Computed values

1. amorphous In-Zn oxide (In:Zn = 1:1), Zn atom (bonded to 4 O; 3.36 Å from the defect) at an O vacancy holding two H (charge +2; as one H on metal and a hydroxyl; the missing O was bonded to 3 In; nearest metals In at 1.9 Å, In at 2.3 Å, In at 2.7 Å, Zn at 3.3 Å and Zn at 3.4 Å): r²SCAN (remark: not checked against measurements; a learned potential made the glass; includes a lasting rearrangement of the glass; without the cell's charged background, about 0.2 eV higher per unit of positive charge; with the core hole its sign may differ) initial-state Zn 1s binding-energy shift (relative to its element's mean in the defect-free film) 0.17 eV, initial-state Zn 1s binding-energy shift (relative to the same atom without the defect) 0.07 eV
2. a-Ga-Zn-O (cation ratio Ga:Zn = 1:5), Zn atom (bonded to 5 O; 3.23 Å from the defect) at interstitial H (charge -1; as a hydroxyl; nearest metals Zn at 2.3 Å, Zn at 2.4 Å, Zn at 2.6 Å, Ga at 2.6 Å and Zn at 2.6 Å): r²SCAN (remark: not checked against measurements; a learned potential made the glass; metals trap two of the electrons, and in HSE06 such forms are almost never as stable as charge +1; includes a lasting rearrangement of the glass; without the cell's charged background, about 0.2 eV higher per unit of positive charge; with the core hole its sign may differ) initial-state Zn 1s binding-energy shift (relative to its element's mean in the defect-free film) -0.62 eV, initial-state Zn 1s binding-energy shift (relative to the same atom without the defect) 0.05 eV